A W atom (bonded to 3 O at 2.06 to 2.26 Å and 5 W at 2.69 to 3.20 Å; bonded to the added O; in the electrode's outer plane) at interstitial O (1.4 Å outside the electrode's outer plane) in a stack of W(110)/a-HfO₂/W(110) stack with 6.2 extra O atoms per nm² was studied in r²SCAN ΔSCF (remark: atoms' shifts narrowly missed their lab check; one small model of the interface; the stack has a lower, rebuilt form), where its W 4f chemical shift relative to the same atom in the absence of the defect equals 0.37 eV. Within HSE06 ΔSCF on r²SCAN+rVV10 geometries, a Zn atom (bonded to 3 O of the surface) of the adsorbed product of the step O-H* + O-ZnEt* → (O)2Zn* + C2H6 (earlier: ZnEt2 binds at O-H and loses Et as C2H6) on amorphous InGaZnO₄ surface with OH at an areal density of 6.9 nm⁻² (coverage 0.86 per nm²) (remark: its lab check passed, but had no case like this; one small patch, and a learned potential made the glass; the surface is metastable, as it has a lower form; its calibration, in a metal, may not carry over; the product may have lower forms) is found to have a Zn 2p3/2 binding energy (referenced to the vacuum level of the adsorbate-free surface, calibrated to one measured line) of 1027.45 eV. wurtzite GaN with 4.17% Li and 4.17% Ta on the cation sublattice (stress-free, one quasi-random Ga44Li2Ta2N48 cell) was studied in r²SCAN+rVV10, where its mean BEC of Ga perpendicular to c equals 2.67 e, its mean Z*33 of Ga (3 ∥ c) equals 2.80 e, its mean BEC of Li perpendicular to c equals 0.95 e, its mean Z*33 of Li (3 ∥ c) equals 1.02 e, its mean BEC of Ta perpendicular to c equals 3.60 e and its mean Z*33 of Ta (3 ∥ c) equals 4.24 e. Within rev-vdW-DF2, AlH(CH3) adsorbed on Al-terminated RuAl(100) precovered with 2.5 Me-amd per nm² (1.61 nm² cell, Me-amd: N,N'-dimethylacetamidinate) is found to have a q_Bader(ads) of 0.47 e, an adsorption-induced work function change of 0.00 eV and a top harmonic vibrational frequency of the adsorbed species of 3000 cm⁻¹. Within HISS, a regular Si atom (as a self-trapping site) near the interface of HfO2/nitrided SiO2 on Si(001) (2.9 Å into the amorphous SiO2 from interface 3, the second interface of SiO2 with HfO2, at a site bonded to 4 O) (remark: one site in one model; shallow levels aren't counted) is found to have a single stable charge state over the full range of EF in the Si gap of 0.00 e. a single Na adatom on bare MgO(100) was studied in HSE06+D3(BJ)//r²SCAN+rVV10 (remark: the same calculation in r2SCAN+rVV10 missed its lab check on metal adatoms), where its adatom adsorption energy, E_ads = E(slab+atom) − E(slab) − E(atom) equals -0.510 eV. Within hybrid DFT (HSE06), a near-interfacial silicon vacancy in a SiO₂/Si₀.₇₅Ge₀.₂₅ heterostructure ((110) orientation, Si₀.₇₅Ge₀.₂₅ strained in plane to match silicon) (8.7 Å into the Si0.75Ge0.25 from interface 1, at a site bonded to 3 Ge + 1 Si, Fermi level at the VBM of Si0.75Ge0.25, against Si) (remark: one site in one model; not checked against measurements) is found to have a defect formation energy in charge state +2 of 3.79 eV, a defect formation energy in charge state 0 of 3.29 eV, a defect formation energy in charge state -1 of 3.89 eV, a defect formation energy in charge state -2 of 4.75 eV and a defect formation energy in charge state -3 of 5.96 eV. Within r²SCAN+rVV10, Ruddlesden-Popper Sr4Zr3O10 ((001) film at -2% biaxial strain, space group P21/c) (remark: not checked against measurements; the Ruddlesden-Popper cell can't hold tilts that may lower it) is found to have an ECoN(Zr) of 6, a maximum Zr displacement from the ideal position of 0.08 Å and a maximum O displacement from the ideal position of 0.49 Å. An In atom (neighbours O at 2.01, 2.05, 2.25 and 2.54 Å; nearest metal In at 3.24 Å; 2.13 Å from the defect) with the most spin in its sphere at an O vacancy (charge +1; the missing O was bonded to 2 In and 2 Zn; nearest metals Zn at 2.1 Å, In at 2.1 Å, Zn at 2.2 Å, In at 2.3 Å and Ga at 3.7 Å) in amorphous In-Ga-Zn oxide (In:Ga:Zn = 5:1:6) was studied in HSE06 on r²SCAN geometries (remark: a learned potential made the glass; the structure isn't a minimum in HSE06; it may ionize in a larger cell; this form is never the stable one in HSE06), where its l = 0 component of the spin population in the atom's PAW augmentation sphere equals 0.098 electrons, its atomic p spin population (PAW sphere) equals 0.057 electrons and its nd↑ − nd↓ in the atom's PAW sphere equals 0.011 electrons. Within RPBE//rev-vdW-DF2, Co(CH₂CHCH₂)(CO)₃* → Co(CH₂CHCH)(CO)₃* + H* over Si-terminated CoSi₂(111) in the presence of 6.1 CH₂CHCH₂ per nm² (1.49 nm² cell) (remark: the surface itself rearranges) is found to have a transition-state energy relative to the gas-phase reactant of 3.87 eV. interstitial H in amorphous In-Ga-Sn oxide (In:Ga:Sn = 1:1:1) (mean over sites) was studied in HSE06 (relaxed in HSE06) (remark: a learned potential made the glass; not checked against measurements; in r2SCAN it would probably ionise first at some sites), where its minimum single-hop migration barrier of H among metal sites, q = -1 equals 0.69 eV. Within r²SCAN ΔSCF on r²SCAN+rVV10 geometries, a C atom (in C4H12N2Zr; bonded to 3 H and N; one of 4 alike) of the adsorbed product of the step O-H* + O-Zr(NMe2)3* → (O)2Zr(NMe2)2* + HNMe2 (earlier: Zr(NMe2)4 binds at O-H and loses NMe2 as HNMe2) on hydroxyl-covered monoclinic ZrO₂(1̄11) with a bridging OH density of 4.5 × 10¹⁴ cm⁻² (coverage 0.75 per nm²) (remark: not checked against measurements; the product may have lower forms) is found to have a C 1s core-level shift (CLS) vs. gas-phase Zr(NMe2)4 C bonded to 3 H and N, mean of 8 alike atoms of -0.80 eV, an initial-state part of the C 1s shift (relative to C bonded to 3 H and N in gaseous Zr(NMe2)4, a mean over 8 such atoms) of 0.11 eV and a relaxation (final-state) contribution to the C 1s core-level shift relative to C bonded to 3 H and N in gaseous Zr[N(CH3)2]4, mean over 8 such atoms of -0.91 eV. O-deficient site (V_O) with 2 H added, close to the a-La₂O₃/a-SiO₂ interface (1.6 Å into the amorphous SiO2 from interface 1) was studied in HISS (remark: one site in one model; a metastable level in HSE06; the same calculation in HSE06 missed its lab check), where its (+1/0) charge transition level above the a-La₂O₃ VBM equals 0.58 eV. ZrI₄* on Al-terminated D0₂₃ (tI16) ZrAl₃(110) was studied in optB88-vdW//rev-vdW-DF2 (remark: the same calculation in rev-vdW-DF2 missed its lab check on binding energies), where its harmonic-oscillator adsorption free energy at 10 Pa, 200 °C equals -1.30 eV, its harmonic-oscillator adsorption free energy at 10 Pa, 300 °C equals -1.02 eV and its harmonic-oscillator adsorption free energy at 10 Pa, 400 °C equals -0.74 eV. a Si vacancy near the interface of SiO₂ on the (112̄0) face of 4H-SiC (3.8 Å into the 4H-SiC from interface 1, at a site bonded to 4 C) was studied in DFT (r2SCAN) (remark: one site in one model; the defect moves or rebonds away from this site; the same calculation in HSE06 missed its lab check), where its trap energy ET − EV for the +2/+1 transition, with EV of 4H-SiC equals 0.77 eV, its trap energy ET − EV for the +1/0 transition, with EV of 4H-SiC equals 1.62 eV and its trap energy ET − EV for the 0/-1 transition, with EV of 4H-SiC equals 1.25 eV. Within optB86b-vdW on r²SCAN geometries, a hafnium dopant on a tungsten site in tungsten mononitride (WN) [#221] (rich limits set by the pure elements or spontaneous vacancies, ignoring other compounds) (remark: not checked against measurements) is found to have a Hf impurity formation energy in the W-rich limit, referenced to bulk Hf of -0.99 eV and a Hf impurity formation energy in the N-rich limit, referenced to bulk Hf of -2.07 eV.